Computed values

crystal	symmetry	method	result
monoclinic Cu2PdLa2	C2/m, #12	r2SCAN meta-GGA	shear modulus 17.4 GPa; Young's modulus 47.8 GPa; Poisson ratio 0.37; density 7.33 g/cm³; hydrostatic bulk modulus 60.7 GPa; universal anisotropy index 0.22
monoclinic In3Ni2La2	C2/m, #12	r2SCAN meta-GGA	permittivity at 633 nm (ε1) -4.4; permittivity at 633 nm (ε2) 22
trigonal HfCaCl6	P-31c, #163	r²SCAN+rVV10	mean Bader basin volume (Ca) 13.1 Å³; mean Bader basin volume (Hf) 11.4 Å³; mean Bader basin volume (Cl) 32.7 Å³
orthorhombic PdMg2Sc3	Cmmm, #65	r2SCAN meta-GGA	plasma frequency 2.62 eV; rms Fermi velocity 2.89 ×10⁵ m/s; resistivity times mean free path 22.1 ×10⁻¹⁶ Ω m²; lowest plasma frequency 2.25 eV; highest plasma frequency 2.97 eV; resistivity times mean free path along best axis 18.0 ×10⁻¹⁶ Ω m²
hexagonal AgLaAs	P63/mmc, #194	r2SCAN meta-GGA	magnetic moment 0.11 μB/atom
(NH4)2MnF6	P63mc	r²SCAN+U+rVV10	other spins edge below the valence band top 0.23 eV; other spins edge above the conduction band bottom 0.68 eV
tetragonal Zn2Ir2CoMnTa2	P-4m2, #115	r2SCAN meta-GGA	mean Bader basin volume (Ta) 13.3 Å³; mean Bader basin volume (Mn) 11.9 Å³; mean Bader basin volume (Co) 12.3 Å³; mean Bader basin volume (Ir) 20.9 Å³; mean Bader basin volume (Zn) 11.4 Å³
trigonal RuRb2F6	P-3m1, #164	r2SCAN meta-GGA	calculated least direct gap 0.69 eV
hexagonal Cu4Sr5	P63/mcm, #193	r2SCAN meta-GGA	width of hyperbolic range 0.00 eV; mean interband ε2 from 800 to 2500 nm 36
rhombohedral Cs3SbSeS3	R3c, #161	r²SCAN+rVV10	energy above hull 28 meV/atom; cohesive energy 3.23 eV/atom; density 3.95 g/cm³; formation energy with spin-orbit coupling -1.093 eV/atom
orthorhombic Al9Ag2Sr3	Immm, #71	r2SCAN meta-GGA	wavelength (dip in reflectance) 520 nm; reflectance (dip in reflectance) 60 %
tetragonal Al4Cu9Sr	I4/mcm, #140	r2SCAN meta-GGA	absorption of a small sphere in water (400 to 700 nm) 23 μm²/μm³; absorption of a small sphere in water (700 to 1350 nm) 3.2 μm²/μm³
Pt2MnSi	Cmcm	r2SCAN meta-GGA	nearest neighbours (Pt–Si) 2.40 Å; nearest neighbours (Mn–Si) 2.76 Å
rhombohedral ZrLi2I6	R-3, #148	r²SCAN shifted to the HSE06 gap + spin-orbit coupling	refractive index at long wavelengths 2.28; electronic permittivity 5.18; refractive index at 589 nm 2.55; birefringence at long wavelengths 0.015; birefringence at 589 nm 0.004; onset of direct absorption at 1 per μm 2.35 eV
tetragonal TiZnBaSe4	P4/nbm, #125	r²SCAN+rVV10	bulk over shear modulus 1.80; longitudinal sound speed 3.45 km/s; transverse sound speed 1.95 km/s; mean sound speed 2.17 km/s; Debye temperature 210 K; minimum lattice thermal conductivity 0.43 W/(m K)
Y2NiN2	I4/mmm	r2SCAN meta-GGA	nearest neighbours (Ni–N) 1.88 Å; nearest neighbours (Y–N) 2.31 Å